Relaxed structures from a DFT study of these cases:
- interstitial C in RhSi (Pnma)
- C on Si's site in RhSi (Pnma)
- the rearranged defect that began as C on Rh's site in RhSi (Pnma)

They can include metastable forms and reference structures, such as a clean host or a free molecule. Learned potentials proposed many of the starting structures, and made any amorphous part.

A periodic cell (CRh96Si96), relaxed in r2SCAN:
193
Lattice="-11.0899 9.2842 0 11.0899 9.2842 0 0 -9.2842 -12.7443" pbc="T T T"
Si 1.766 -6.96 -12.381
Si 1.764 -3.857 -12.377
Si -3.805 -3.848 -12.38
Si -9.362 -0.774 -12.39
Si -3.803 -0.774 -12.382
Si 1.766 -0.774 -12.382
Si -3.805 2.3 -12.38
Si 1.764 2.31 -12.377
Si 7.28 2.342 -12.366
Si -3.81 5.395 -12.366
Si 1.766 5.412 -12.381
Si 7.307 -0.774 -12.224
Rh 0.017 -5.412 -11.457
Rh -5.535 -2.307 -11.459
Rh 5.567 -2.334 -11.451
Rh -5.535 0.76 -11.459
Rh 5.567 0.786 -11.451
Rh -5.538 3.853 -11.464
Rh 0.017 3.864 -11.457
Rh 5.552 3.884 -11.464
Rh 0.018 -2.312 -11.446
Rh 0.018 0.764 -11.446
Rh 0.034 6.925 -11.433
Rh 0.034 10.096 -11.433
Rh -2.763 -5.388 -10.854
Rh 2.786 -5.415 -10.852
Rh -2.763 3.841 -10.854
Rh 2.786 3.868 -10.852
Rh -2.758 -2.314 -10.843
Rh 2.792 -2.317 -10.845
Rh -8.299 0.761 -10.85
Rh -2.758 0.767 -10.843
Rh 2.792 0.769 -10.845
Rh 8.329 0.855 -10.751
Rh -2.761 6.882 -10.751
Rh 2.791 6.976 -10.85
Si -1.008 -3.863 -9.922
Si -6.556 -0.774 -9.909
Si -1.011 -0.774 -9.908
Si 4.529 -0.774 -9.918
Si -6.567 2.31 -9.931
Si -1.008 2.315 -9.922
Si 4.524 2.328 -9.925
Si 10.074 2.356 -9.897
Si -6.566 5.409 -9.925
Si -1.016 5.38 -9.897
Si 4.523 5.427 -9.931
Si -1.023 8.511 -9.926
Si 1.029 -5.421 -9.198
Si -4.52 -2.316 -9.188
Si 1.025 -2.323 -9.183
Si -4.52 0.769 -9.188
Si 1.025 0.775 -9.183
Si 6.548 0.782 -9.161
Si -4.534 3.867 -9.207
Si 1.029 3.874 -9.198
Si 6.556 3.87 -9.207
Si -4.541 6.955 -9.161
Si 1.028 6.968 -9.187
Si 1.028 10.053 -9.187
Rh -2.771 -0.774 -8.255
Rh 2.759 -0.774 -8.261
Rh -8.328 2.313 -8.274
Rh -2.788 2.346 -8.284
Rh 2.762 2.33 -8.27
Rh -8.328 5.406 -8.27
Rh 2.762 5.424 -8.274
Rh 8.302 5.391 -8.284
Rh -2.789 8.511 -8.263
Rh 2.768 8.511 -8.268
Rh 8.303 2.355 -8.243
Rh -2.787 5.382 -8.243
Rh -0.007 -3.893 -7.666
Rh 5.526 -0.774 -7.657
Rh -5.565 2.324 -7.673
Rh -0.007 2.346 -7.666
Rh 5.525 2.336 -7.663
Rh -5.565 5.401 -7.663
Rh -0.007 5.42 -7.662
Rh 5.525 5.413 -7.673
Rh -0.012 8.511 -7.665
Rh -0.007 11.601 -7.662
Rh -5.539 -0.774 -7.649
Rh -0.009 -0.774 -7.648
Si -1.757 -2.345 -6.759
Si -1.757 0.798 -6.759
Si 3.778 0.776 -6.734
Si -7.303 3.858 -6.737
Si -1.739 3.872 -6.727
Si 3.787 3.879 -6.737
Si 9.351 3.865 -6.727
Si -7.312 6.961 -6.734
Si -1.757 6.961 -6.741
Si 3.799 6.97 -6.739
Si -1.757 10.06 -6.741
Si 3.799 10.052 -6.739
Si -3.816 2.383 -6.053
Si 7.274 5.354 -6.053
Si -3.747 -0.774 -5.951
Si 1.739 -0.774 -5.99
Si 1.768 2.349 -6.016
Si 7.286 2.308 -6.011
Si -9.322 5.387 -6.016
Si -3.804 5.429 -6.011
Si 1.762 5.433 -6.013
Si -3.794 8.511 -6.008
Si 1.755 8.511 -6.013
Si 1.762 11.588 -6.013
Rh 0.017 -2.418 -5.107
Rh 0.017 0.87 -5.107
Rh -5.539 3.885 -5.086
Rh 0.019 3.919 -5.075
Rh 5.551 3.852 -5.086
Rh 5.558 6.945 -5.087
Rh -5.544 6.969 -5.085
Rh 0.009 6.974 -5.085
Rh 0.009 10.047 -5.085
Rh -5.544 10.052 -5.085
Rh 5.558 10.077 -5.087
Rh 0.019 13.102 -5.075
Rh 2.77 0.785 -4.471
Rh -2.756 0.952 -4.535
Rh 8.331 3.833 -4.473
Rh -8.304 3.852 -4.472
Rh -2.759 3.904 -4.473
Rh 2.786 3.885 -4.472
Rh 8.334 6.785 -4.535
Rh -8.32 6.952 -4.471
Rh -2.769 6.96 -4.473
Rh 2.786 6.973 -4.478
Rh 2.786 10.048 -4.478
Rh -2.769 10.061 -4.473
Si -1.002 -0.774 -3.793
Si 4.512 2.314 -3.55
Si -6.578 5.423 -3.55
Si 4.521 5.409 -3.559
Si -6.597 8.511 -3.551
Si 4.543 8.511 -3.554
Si 4.521 11.612 -3.559
Si -1.006 2.372 -3.542
Si -1.021 5.442 -3.539
Si -1.026 8.511 -3.547
Si -1.021 11.579 -3.539
Si -1.006 14.649 -3.542
Si 6.555 6.904 -2.869
Si 6.555 10.117 -2.869
Si 0.987 0.781 -2.822
Si 6.556 3.847 -2.822
Si -4.534 3.89 -2.822
Si 1.028 3.901 -2.815
Si -10.103 6.956 -2.822
Si -4.544 6.973 -2.828
Si 1.027 6.978 -2.827
Si -4.544 10.048 -2.828
Si 1.027 10.043 -2.827
Si 1.028 13.12 -2.815
Rh 8.234 8.511 -2.395
Rh 2.749 2.327 -1.895
Rh -2.783 2.364 -1.896
Rh -2.789 5.447 -1.891
Rh 2.77 5.438 -1.895
Rh -8.382 8.511 -1.9
Rh -2.796 8.511 -1.896
Rh 2.775 8.511 -1.902
Rh -2.789 11.574 -1.891
Rh 2.77 11.583 -1.895
Rh -2.783 14.658 -1.896
Rh 2.749 14.694 -1.895
Rh -0.103 -0.774 -1.303
Rh -0.015 2.345 -1.291
Rh -5.567 5.427 -1.293
Rh -0.007 5.448 -1.283
Rh 5.543 5.419 -1.293
Rh -5.583 8.511 -1.293
Rh -0.01 8.511 -1.284
Rh 5.587 8.511 -1.28
Rh -5.567 11.594 -1.293
Rh -0.007 11.573 -1.283
Rh 5.543 11.602 -1.293
Rh -0.015 14.676 -1.291
C 8.898 8.511 -0.614
Si -1.753 3.925 -0.363
Si 3.789 3.874 -0.374
Si -7.315 6.968 -0.367
Si -1.75 6.981 -0.352
Si 3.817 6.979 -0.365
Si -1.75 10.04 -0.352
Si 3.817 10.043 -0.365
Si -7.315 10.053 -0.367
Si -1.753 13.096 -0.363
Si 3.789 13.147 -0.374
Si 9.35 10.269 -0.241
Si -1.74 16.036 -0.241

A periodic cell (CRh96Si96), relaxed in r2SCAN:
193
Lattice="-11.0899 9.2842 0 11.0899 9.2842 0 0 -9.2842 -12.7443" pbc="T T T"
Si 1.739 -6.957 -12.372
Si -3.792 -3.864 -12.379
Si 1.752 -3.868 -12.379
Si -9.344 -0.774 -12.357
Si -3.795 -0.774 -12.377
Si 1.77 -0.774 -12.404
Si 7.289 -0.774 -12.398
Si -3.792 2.317 -12.379
Si 1.752 2.321 -12.379
Si 7.302 2.331 -12.377
Si -3.788 5.406 -12.377
Si 1.739 5.41 -12.372
Rh 0.008 -5.405 -11.455
Rh 0.014 -2.313 -11.459
Rh 5.559 -2.324 -11.479
Rh 0.014 0.765 -11.459
Rh 5.559 0.777 -11.479
Rh 0.008 3.858 -11.455
Rh 0.005 6.958 -11.451
Rh 0.005 10.064 -11.451
Rh -5.537 -2.321 -11.447
Rh -5.537 0.774 -11.447
Rh -5.531 3.861 -11.45
Rh 5.559 3.876 -11.45
Rh 2.792 -2.32 -10.868
Rh 2.792 0.773 -10.868
Rh 8.328 0.772 -10.862
Rh -2.762 6.965 -10.862
Rh -2.759 -5.399 -10.838
Rh 2.783 -5.409 -10.844
Rh -2.764 -2.325 -10.847
Rh -8.317 0.792 -10.837
Rh -2.764 0.778 -10.847
Rh -2.759 3.852 -10.838
Rh 2.783 3.862 -10.844
Rh 2.773 6.945 -10.837
Si -6.609 -0.774 -9.959
Si -1.017 -3.857 -9.921
Si -1.029 -0.774 -9.941
Si 4.54 -0.774 -9.943
Si -6.566 2.327 -9.915
Si -1.017 2.31 -9.921
Si 4.532 2.315 -9.931
Si 10.072 2.326 -9.925
Si -6.557 5.422 -9.931
Si -1.018 5.41 -9.925
Si 4.524 5.41 -9.915
Si -1.014 8.511 -9.921
Si 1.016 -5.401 -9.196
Si -4.539 -2.33 -9.191
Si 1.039 -2.323 -9.217
Si -4.539 0.782 -9.191
Si 1.039 0.776 -9.217
Si 6.571 0.77 -9.211
Si -4.524 3.87 -9.191
Si 1.016 3.854 -9.196
Si 6.566 3.867 -9.191
Si -4.519 6.967 -9.211
Si 1.01 6.957 -9.182
Si 1.01 10.064 -9.182
Rh -2.797 -0.774 -8.318
Rh 2.788 -0.774 -8.286
Rh 2.767 2.299 -8.274
Rh 8.31 2.327 -8.275
Rh -8.334 2.353 -8.266
Rh -8.323 5.438 -8.274
Rh -2.78 5.41 -8.275
Rh 2.756 5.384 -8.266
Rh -2.777 8.511 -8.278
Rh 2.733 8.511 -8.267
Rh -2.774 2.27 -8.235
Rh 8.316 5.467 -8.235
Rh -0.004 -3.851 -7.667
Rh -5.633 -0.774 -7.72
Rh 0.025 -0.774 -7.704
Rh 5.549 -0.774 -7.675
Rh -5.558 2.341 -7.667
Rh -0.004 2.304 -7.667
Rh 5.539 2.305 -7.673
Rh -5.551 5.432 -7.673
Rh -0.011 5.395 -7.661
Rh 5.532 5.395 -7.667
Rh -0.013 8.511 -7.652
Rh -0.011 11.626 -7.661
Si -1.691 -2.268 -6.732
Si -1.691 0.72 -6.732
Si 3.803 0.76 -6.738
Si 3.796 3.843 -6.736
Si -7.294 3.894 -6.736
Si -1.745 3.868 -6.747
Si 9.345 3.868 -6.747
Si 3.756 6.932 -6.74
Si -7.286 6.977 -6.738
Si -1.741 6.964 -6.746
Si -1.741 10.057 -6.746
Si 3.756 10.089 -6.74
C -2.739 -0.774 -6.024
Si 1.762 -0.774 -6.02
Si 1.757 2.299 -6.018
Si 7.306 2.296 -6.023
Si -3.78 2.377 -6.012
Si -9.333 5.437 -6.018
Si -3.784 5.44 -6.023
Si 1.749 5.386 -6.004
Si 7.309 5.36 -6.012
Si -3.779 8.511 -6.023
Si 1.768 8.511 -5.981
Si 1.749 11.635 -6.004
Si 6.614 8.511 -5.731
Rh 0.03 -2.333 -5.065
Rh 0.03 0.785 -5.065
Rh -5.567 1.065 -5.061
Rh 5.551 3.771 -5.069
Rh 0.007 3.856 -5.081
Rh -5.539 3.966 -5.069
Rh 5.523 6.672 -5.061
Rh -5.526 6.981 -5.082
Rh 0.016 6.956 -5.082
Rh -5.526 10.04 -5.082
Rh 0.016 10.065 -5.082
Rh 0.007 13.165 -5.081
Rh -2.743 0.801 -4.473
Rh 2.79 0.757 -4.465
Rh 2.771 3.819 -4.47
Rh 8.328 3.833 -4.482
Rh -8.319 3.918 -4.47
Rh -2.762 3.904 -4.482
Rh 2.782 6.914 -4.476
Rh 8.347 6.936 -4.473
Rh -8.3 6.979 -4.465
Rh -2.754 6.975 -4.481
Rh -2.754 10.046 -4.481
Rh 2.782 10.107 -4.476
Si 4.537 8.511 -3.661
Si -1.011 5.422 -3.55
Si -1.007 8.511 -3.556
Si -1.011 11.599 -3.55
Si -0.992 -0.774 -3.52
Si -1.025 2.331 -3.547
Si 4.516 2.273 -3.527
Si 4.483 5.286 -3.48
Si -6.574 5.464 -3.527
Si -6.566 8.511 -3.535
Si 4.483 11.735 -3.48
Si -1.025 14.691 -3.547
Si 1.023 0.773 -2.804
Si 6.571 3.827 -2.813
Si -4.519 3.91 -2.813
Si 1.004 3.862 -2.819
Si 6.548 6.928 -2.808
Si -10.066 6.964 -2.804
Si -4.515 6.977 -2.82
Si 1.027 6.962 -2.823
Si -4.515 10.044 -2.82
Si 1.027 10.059 -2.823
Si 6.548 10.093 -2.808
Si 1.004 13.159 -2.819
Rh -2.792 2.329 -1.913
Rh 2.751 2.306 -1.882
Rh -2.782 5.43 -1.897
Rh 2.744 5.382 -1.884
Rh -8.333 8.511 -1.88
Rh -2.777 8.511 -1.897
Rh 2.776 8.511 -1.923
Rh 8.302 8.511 -1.907
Rh -2.782 11.591 -1.897
Rh 2.744 11.639 -1.884
Rh -2.792 14.692 -1.913
Rh 2.751 14.715 -1.882
Rh -0.016 -0.774 -1.275
Rh -0.023 2.322 -1.287
Rh -5.561 5.446 -1.279
Rh -0.016 5.42 -1.289
Rh 5.528 5.369 -1.278
Rh -5.558 8.511 -1.281
Rh -0.003 8.511 -1.296
Rh 5.541 8.511 -1.345
Rh -5.561 11.575 -1.279
Rh -0.016 11.601 -1.289
Rh 5.528 11.652 -1.278
Rh -0.023 14.699 -1.287
Si -1.757 3.876 -0.365
Si -1.75 6.969 -0.361
Si 3.796 6.961 -0.393
Si -1.75 10.052 -0.361
Si 3.796 10.06 -0.393
Si 9.33 10.06 -0.37
Si -1.757 13.145 -0.365
Si -1.76 16.246 -0.37
Si 3.787 3.848 -0.347
Si -7.309 6.969 -0.346
Si -7.309 10.052 -0.346
Si 3.787 13.173 -0.347

A periodic cell (CRh96Si96), relaxed in r2SCAN:
193
Lattice="-11.0899 9.2842 0 11.0899 9.2842 0 0 -9.2842 -12.7443" pbc="T T T"
Si 1.76 -6.96 -12.387
Si -3.798 -3.858 -12.371
Si 1.755 -3.86 -12.359
Si -9.343 -0.774 -12.428
Si -3.806 -0.774 -12.379
Si 1.752 -0.774 -12.359
Si 7.314 -0.774 -12.394
Si -3.798 2.311 -12.371
Si 1.755 2.313 -12.359
Si 7.298 2.322 -12.372
Si -3.791 5.415 -12.372
Si 1.76 5.413 -12.387
Rh 0.01 -5.42 -11.452
Rh -5.536 -2.316 -11.465
Rh -5.536 0.769 -11.465
Rh -5.534 3.866 -11.456
Rh 0.01 3.872 -11.452
Rh 5.556 3.871 -11.456
Rh 0.011 6.971 -11.489
Rh 0.011 10.05 -11.489
Rh 0.011 -2.319 -11.432
Rh 5.558 -2.31 -11.445
Rh 0.011 0.772 -11.432
Rh 5.558 0.763 -11.445
Rh 2.784 -5.428 -10.851
Rh -8.307 0.755 -10.878
Rh 8.328 0.77 -10.857
Rh 2.784 3.881 -10.851
Rh -2.762 6.967 -10.857
Rh 2.783 6.982 -10.878
Rh -2.763 -5.413 -10.85
Rh -2.76 -2.312 -10.833
Rh 2.783 -2.313 -10.816
Rh -2.76 0.765 -10.833
Rh 2.783 0.765 -10.816
Rh -2.763 3.865 -10.85
Si -1.016 -3.878 -9.919
Si -6.553 -0.774 -9.928
Si -1.014 -0.774 -9.914
Si 4.524 -0.774 -9.904
Si -6.562 2.309 -9.934
Si -1.016 2.331 -9.919
Si 4.526 2.325 -9.931
Si 10.063 2.306 -9.939
Si -6.564 5.412 -9.931
Si -1.027 5.431 -9.939
Si 4.528 5.428 -9.934
Si -1.026 8.511 -9.943
Si 1.014 -5.457 -9.207
Si -4.516 -2.32 -9.194
Si 1.017 -2.338 -9.159
Si -4.516 0.773 -9.194
Si 1.017 0.791 -9.159
Si 6.559 0.77 -9.192
Si -4.533 3.87 -9.208
Si 1.014 3.91 -9.207
Si 6.557 3.867 -9.208
Si -4.531 6.966 -9.192
Si 1.022 6.983 -9.229
Si 1.022 10.038 -9.229
Rh -8.326 2.277 -8.284
Rh 8.304 2.295 -8.275
Rh -2.786 2.38 -8.278
Rh 2.76 2.39 -8.276
Rh -8.33 5.347 -8.276
Rh -2.786 5.442 -8.275
Rh 8.304 5.357 -8.278
Rh 2.764 5.46 -8.284
Rh -2.786 8.511 -8.275
Rh 2.774 8.511 -8.282
Rh -2.753 -0.774 -8.241
Rh 2.762 -0.774 -8.216
Rh -0.013 -3.93 -7.658
Rh -5.527 -0.774 -7.656
Rh 5.53 -0.774 -7.656
Rh -5.548 2.31 -7.666
Rh 5.537 2.343 -7.668
Rh -0.013 2.383 -7.658
Rh -5.553 5.394 -7.668
Rh 5.542 5.427 -7.666
Rh -0.012 5.465 -7.676
Rh -0.008 8.511 -7.678
Rh -0.012 11.556 -7.676
Rh -0.007 -0.774 -7.614
Si -1.797 -2.397 -6.768
Si -1.797 0.85 -6.768
Si 3.812 0.856 -6.766
Si -7.278 6.881 -6.766
Si -7.278 3.812 -6.746
Si 9.337 3.823 -6.736
Si -1.753 3.913 -6.736
Si 3.812 3.925 -6.746
Si -1.759 6.981 -6.733
Si 3.816 6.981 -6.738
Si -1.759 10.041 -6.733
Si 3.816 10.04 -6.738
Si -3.755 -0.774 -5.98
Si 7.293 2.304 -6.016
Si -3.79 2.353 -6.005
Si 1.782 2.455 -6.038
Si -9.308 5.282 -6.038
Si -3.796 5.433 -6.016
Si 7.3 5.384 -6.005
Si 1.755 5.468 -6.03
Si -3.816 8.511 -6.005
Si 1.757 8.511 -6.025
Si 1.755 11.553 -6.03
Si 2.103 -0.774 -5.919
C 0.271 -0.774 -5.592
Rh 0.013 -2.602 -5.056
Rh 0.013 1.055 -5.056
Rh -5.529 3.844 -5.082
Rh 0.012 3.936 -5.075
Rh 5.561 3.893 -5.082
Rh -5.543 6.932 -5.089
Rh 0.01 6.981 -5.084
Rh 5.575 6.969 -5.078
Rh 0.01 10.041 -5.084
Rh -5.543 10.089 -5.089
Rh 5.575 10.052 -5.078
Rh 0.012 13.085 -5.075
Rh -2.739 0.816 -4.486
Rh 2.783 0.945 -4.469
Rh -8.295 3.772 -4.475
Rh 8.322 3.82 -4.467
Rh -2.768 3.917 -4.467
Rh 2.795 3.965 -4.475
Rh -8.307 6.792 -4.469
Rh 8.351 6.921 -4.486
Rh -2.77 6.98 -4.47
Rh 2.794 6.988 -4.475
Rh -2.77 10.041 -4.47
Rh 2.794 10.033 -4.475
Si -1.014 -0.774 -3.633
Si -6.599 8.511 -3.605
Si -1.061 2.448 -3.49
Si 4.541 2.364 -3.543
Si -6.549 5.373 -3.543
Si 4.542 5.443 -3.534
Si -1.029 5.464 -3.529
Si -1.028 8.511 -3.535
Si 4.544 8.511 -3.541
Si -1.029 11.557 -3.529
Si 4.542 11.578 -3.534
Si -1.061 14.573 -3.49
Si 1.033 0.837 -2.789
Si -4.529 3.868 -2.811
Si 1.036 3.921 -2.811
Si 6.561 3.868 -2.811
Si -10.057 6.9 -2.789
Si -4.548 6.968 -2.827
Si 1.028 6.98 -2.818
Si 6.585 6.965 -2.818
Si 1.028 10.041 -2.818
Si -4.548 10.054 -2.827
Si 6.585 10.057 -2.818
Si 1.036 13.1 -2.811
Rh -8.337 8.511 -1.957
Rh -2.796 2.356 -1.887
Rh 2.764 2.375 -1.899
Rh -2.79 5.447 -1.883
Rh 2.767 5.452 -1.881
Rh -2.794 8.511 -1.885
Rh 2.769 8.511 -1.883
Rh 8.324 8.511 -1.916
Rh -2.79 11.574 -1.883
Rh 2.767 11.569 -1.881
Rh 2.764 14.646 -1.899
Rh -2.796 14.665 -1.887
Rh -0.002 -0.774 -1.375
Rh -0.017 2.378 -1.286
Rh -5.559 5.411 -1.289
Rh 5.535 5.43 -1.28
Rh -0.012 5.45 -1.275
Rh -5.571 8.511 -1.304
Rh -0.011 8.511 -1.273
Rh 5.547 8.511 -1.289
Rh -5.559 11.61 -1.289
Rh -0.012 11.571 -1.275
Rh 5.535 11.591 -1.28
Rh -0.017 14.643 -1.286
Si -1.763 3.899 -0.352
Si 3.792 3.889 -0.356
Si -7.306 6.96 -0.397
Si -7.306 10.061 -0.397
Si 9.336 10.067 -0.388
Si -1.763 13.123 -0.352
Si 3.792 13.132 -0.356
Si -1.754 16.238 -0.388
Si -1.756 6.977 -0.345
Si 3.797 6.975 -0.339
Si -1.756 10.044 -0.345
Si 3.797 10.046 -0.339

A periodic cell (CRh96Si95), relaxed in r2SCAN:
192
Lattice="-11.0899 9.2842 0 11.0899 9.2842 0 0 -9.2842 -12.7443" pbc="T T T"
Si 1.752 -6.961 -12.383
Si -3.793 -3.877 -12.377
Si 1.746 -3.868 -12.376
Si -9.342 -0.768 -12.39
Si -3.793 -0.765 -12.377
Si 1.746 -0.774 -12.376
Si 7.33 -0.834 -12.364
Si -3.788 2.347 -12.375
Si 1.752 2.318 -12.383
Si 7.302 2.295 -12.375
Si 1.748 5.41 -12.39
Si -3.76 5.476 -12.364
Rh -0.084 6.963 -11.596
Rh 0.007 -5.427 -11.459
Rh -5.55 -2.321 -11.46
Rh 0.001 -2.321 -11.453
Rh 5.563 0.747 -11.452
Rh -5.536 0.785 -11.458
Rh 0.007 0.785 -11.459
Rh -5.527 3.895 -11.452
Rh 0.005 3.885 -11.475
Rh 5.554 3.857 -11.458
Rh 0.005 10.042 -11.475
Rh 5.537 -2.321 -11.445
Rh -2.765 -5.436 -10.852
Rh -2.77 -2.321 -10.851
Rh -8.311 0.774 -10.856
Rh -2.765 0.793 -10.852
Rh 2.779 3.868 -10.856
Rh 2.746 6.963 -10.874
Rh 2.782 -5.414 -10.848
Rh 2.772 -2.321 -10.843
Rh 8.332 0.735 -10.84
Rh 2.782 0.772 -10.848
Rh -2.758 3.907 -10.84
Rh -2.816 6.963 -10.754
Si -1.022 -3.875 -9.929
Si -6.568 -0.771 -9.935
Si -1.022 -0.767 -9.929
Si 4.522 -0.778 -9.91
Si -6.564 2.33 -9.928
Si -1.023 2.337 -9.929
Si 4.526 2.312 -9.928
Si 10.067 2.306 -9.929
Si -6.568 5.42 -9.91
Si -1.043 5.449 -9.946
Si 4.522 5.413 -9.935
Si -1.043 8.477 -9.946
Si 1.015 -5.426 -9.197
Si -4.53 -2.321 -9.202
Si 1.012 -2.321 -9.191
Si -4.529 0.775 -9.201
Si 1.015 0.784 -9.197
Si 6.561 0.773 -9.19
Si -4.528 3.87 -9.19
Si 1.016 3.882 -9.207
Si 6.561 3.867 -9.201
Si -4.534 6.963 -9.16
Si 0.996 6.963 -9.247
Si 1.016 10.044 -9.207
Rh -2.784 -0.765 -8.272
Rh 2.758 -0.766 -8.265
Rh -8.329 2.309 -8.271
Rh -2.786 2.323 -8.263
Rh 2.761 2.333 -8.271
Rh 8.304 2.319 -8.263
Rh -8.332 5.408 -8.265
Rh 2.76 5.428 -8.282
Rh 8.306 5.408 -8.272
Rh 2.76 8.498 -8.282
Rh -2.788 5.385 -8.238
Rh -2.788 8.541 -8.238
Rh -0.01 -3.877 -7.667
Rh -5.556 -0.777 -7.668
Rh -0.01 -0.765 -7.667
Rh -5.556 2.312 -7.662
Rh -0.011 2.341 -7.669
Rh 5.533 2.33 -7.662
Rh -0.013 5.43 -7.688
Rh 5.534 5.419 -7.668
Rh -0.013 8.497 -7.688
Rh -0.011 11.586 -7.669
Rh 5.53 -0.761 -7.648
Rh -5.56 5.403 -7.648
Si -1.748 -2.321 -6.751
Si -1.745 0.775 -6.739
Si 3.791 0.786 -6.735
Si -7.299 3.856 -6.735
Si -1.749 3.864 -6.724
Si 3.794 3.88 -6.74
Si 9.345 3.867 -6.739
Si -7.294 6.963 -6.745
Si -1.767 6.963 -6.736
Si 3.796 6.963 -6.74
Si 3.794 10.046 -6.74
Si -1.749 10.063 -6.724
Si -3.786 -0.779 -6.014
Si 1.762 -0.762 -6.011
Si -3.793 2.309 -6.001
Si 1.757 2.334 -6.01
Si 7.297 2.333 -6.001
Si -9.328 5.405 -6.011
Si -3.792 5.408 -5.99
Si 1.749 5.423 -6.022
Si 7.304 5.421 -6.014
Si -3.792 8.518 -5.99
Si 1.749 8.503 -6.022
Si 1.757 11.593 -6.01
Rh 0.028 -2.321 -5.106
Rh 0.015 0.784 -5.085
Rh -5.531 3.847 -5.076
Rh 0.015 3.879 -5.083
Rh 5.566 3.885 -5.079
Rh -5.529 6.963 -5.079
Rh 0.01 6.963 -5.087
Rh 5.566 6.963 -5.084
Rh 0.015 10.048 -5.083
Rh 5.566 10.042 -5.079
Rh -5.531 10.079 -5.076
Rh 0.015 13.143 -5.085
Rh -2.751 0.752 -4.46
Rh 2.787 0.79 -4.477
Rh -8.303 3.852 -4.477
Rh -2.758 3.85 -4.464
Rh 2.788 3.886 -4.478
Rh 8.339 3.89 -4.46
Rh -8.29 6.963 -4.492
Rh -2.762 6.963 -4.467
Rh 2.788 6.963 -4.479
Rh 8.347 6.963 -4.47
Rh 2.788 10.041 -4.478
Rh -2.758 10.076 -4.464
Si -1.01 -0.778 -3.57
Si -6.556 5.405 -3.554
Si -6.556 8.521 -3.554
Si -1.01 14.705 -3.57
Si -1.012 2.322 -3.547
Si 4.534 2.341 -3.544
Si -1.024 5.418 -3.548
Si 4.533 5.422 -3.543
Si -1.024 8.508 -3.548
Si 4.533 8.504 -3.543
Si -1.012 11.605 -3.547
Si 4.534 11.586 -3.544
Si -10.037 6.963 -2.877
Si 1.017 0.769 -2.817
Si -4.524 3.852 -2.81
Si 1.02 3.873 -2.818
Si 6.592 3.905 -2.802
Si -4.53 6.963 -2.816
Si 1.02 6.963 -2.826
Si 6.583 6.963 -2.828
Si 6.592 10.021 -2.802
Si -4.524 10.075 -2.81
Si 1.02 10.053 -2.818
Si 1.017 13.157 -2.817
Rh -2.778 2.286 -1.892
Rh 2.765 2.336 -1.896
Rh -2.787 5.415 -1.892
Rh 2.768 5.422 -1.892
Rh -8.334 8.521 -1.906
Rh -2.787 8.511 -1.892
Rh 2.768 8.504 -1.892
Rh -2.778 11.64 -1.892
Rh 2.765 11.59 -1.896
Rh 2.756 14.689 -1.906
Rh 8.373 8.388 -1.811
Rh -2.717 14.822 -1.811
Rh -0.021 -0.864 -1.3
Rh -0.008 2.318 -1.294
Rh -5.56 5.407 -1.289
Rh -0.013 5.424 -1.292
Rh 5.556 5.437 -1.284
Rh -5.56 8.519 -1.289
Rh -0.013 8.503 -1.292
Rh 5.556 8.49 -1.284
Rh -5.549 11.634 -1.287
Rh -0.008 11.609 -1.294
Rh 5.541 11.576 -1.287
Rh -0.021 14.79 -1.3
C -1.414 16.247 -0.645
Si -1.76 3.859 -0.372
Si 3.798 3.879 -0.36
Si -7.301 6.963 -0.383
Si -1.762 6.963 -0.364
Si 3.785 6.963 -0.354
Si 3.798 10.048 -0.36
Si 9.327 10.038 -0.364
Si -7.296 10.069 -0.372
Si -1.76 10.068 -0.372
Si 3.794 13.142 -0.372
Si -1.763 13.173 -0.364
